First-principles data

## TiTaNb₂N₄ in P4/mmm, #123
PET-OMat-S (machine-learned potential) results
formation energy per atom: -1.1 eV/atom

## Bi₃SbS₆, two-dimensional (2D) nanosheet
PW91 results
remark: doubtful: it includes the strain energy of another functional's geometry
formation energy per atom: -0.3 eV/atom

## HgZn₇SeTe₇ in Pm, #6
rSCAN results
remark: doubtful: it includes the strain energy of another functional's geometry
formation energy per atom: -0.5 eV/atom

## WMoS4 in R3m
vdW-DF results
remark: doubtful: it includes the strain energy of another functional's geometry
formation energy per atom: -0.9 eV/atom

## ScPbAsI₂ in P6̄m2, #187
DFT (LDA) results
remark: doubtful: it includes the strain energy of another functional's geometry
formation energy per atom: -0.6 eV/atom

## Lu₃NbO₇ in Cmmm, #65
DFT-PBE results
formation energy per atom: -3.2 eV/atom

## GeTi₂O₆ in C222, #21
SevenNet-l3i5 (machine-learned potential) results
formation energy per atom: -2.5 eV/atom

## CoCu in Pmmn, #59
TPSS results
remark: doubtful: it includes the strain energy of another functional's geometry
formation energy per atom: 0.1 eV/atom

## NbWSSe₃ in P3m1, #156
SevenNet-l3i5 (machine-learned potential) results
remark: doubtful: it includes the strain energy of another functional's geometry
formation energy per atom: -0.7 eV/atom

## Zr₄Ni₄GeSi₃ in Pm, #6
WC results
remark: doubtful: it includes the strain energy of another functional's geometry
formation energy per atom: -0.9 eV/atom

## Mg3Cu3Sb4 in P-43m
DFT-PBE results
formation energy per atom: 0.0 eV/atom

## InGaAlSb₃ in P3m1, #156
PET-MAD-S 1.6+D3(BJ) (machine-learned potential) results
formation energy per atom: -0.2 eV/atom

## ScPb2BiO6 in Fm-3m
DFT (LDA) results
remark: doubtful: it includes the strain energy of another functional's geometry
formation energy per atom: -1.7 eV/atom

## CaF2 in P42/mnm
SevenNet-l3i5+D3(BJ) (machine-learned potential) results
formation energy per atom: -4.0 eV/atom
measured: CaF2 (Fm-3m): formation enthalpy = -1220 kJ/mol (298 K)

## Pb2ZrSnO6 in Pmm2
DFT-PBE results
formation energy per atom: -1.9 eV/atom

## Re₃SnS₆Se₂ in Pm, #6
r2SCAN+rVV10 results
remark: doubtful: it includes the strain energy of another functional's geometry
formation energy per atom: -0.3 eV/atom

## CaMg₁₄Nb in P6̄m2, #187
DFT (r2SCAN) results
remark: doubtful: it includes the strain energy of another functional's geometry
formation energy per atom: 0.1 eV/atom

## GeBiSb3Te7 in P3m1
DFT (LDA) results
remark: doubtful: it includes the strain energy of another functional's geometry
formation energy per atom: -0.1 eV/atom

## W2Se3Te in Imm2
PBE+D3(BJ) results
formation energy per atom: -0.4 eV/atom

## La₂CdS₄ in I4̄2d, #122
PET-OMAD-S (machine-learned potential) results
formation energy per atom: -1.5 eV/atom

## MnCuP in P-62m
DFT-PBE results
formation energy per atom: -0.2 eV/atom

## H2InCrO4 in Pm
DFT-PBE results
formation energy per atom: -1.5 eV/atom

## Sc₂In₂AlN₅ in R3m, #160
r2SCAN+rVV10 results
remark: doubtful: it includes the strain energy of another functional's geometry
formation energy per atom: -1.2 eV/atom

## potassium germanium triiodide in Pm3̄m, #221
PET-OMat-S (machine-learned potential) results
formation energy per atom: -0.9 eV/atom

## In2Ga2N3As in Pm
SCAN results
formation energy per atom: -0.2 eV/atom

## cubic calcium zirconium trioxide
DFT-PBE results
remark: doubtful
formation energy per atom: -3.1 eV/atom
measured: CaZrO3 (Pnma): formation enthalpy = -1766.9 kJ/mol (298 K)

## Ga4AlP5 in R3m
LAK results
remark: doubtful: it includes the strain energy of another functional's geometry
formation energy per atom: -0.6 eV/atom

## Mn₂NiGaAl₄ in Pmmm, #47
PET-OMat-S (machine-learned potential) results
formation energy per atom: -0.3 eV/atom

## VCrS₄ in P6̄m2, #187
optB86b-vdW results
remark: doubtful: it includes the strain energy of another functional's geometry
formation energy per atom: -0.9 eV/atom

## molybdenum monophosphide in P6₃/mmc, #194, starting from the P63/mmc structure
revTPSS results
remark: doubtful: it includes the strain energy of another functional's geometry
formation energy per atom: -0.7 eV/atom

## Ti₃Mo₃Al₂C₄ in P3m1, #156
DFT-PBE results
formation energy per atom: -0.5 eV/atom

## Fe₆Co₆PtNi in P4mm, #99
PET-OMat-S (machine-learned potential) results
formation energy per atom: 0.0 eV/atom